First-principles data

We ran PBE on TiMnZnPb (space group Pmm2) and found that its calculated E_gap is 0.00 eV.